We ran PET-OMat-S (machine-learned potential) on TaRuRhCo [Pmmm] and found that its E_form is -0.3 eV atom⁻¹.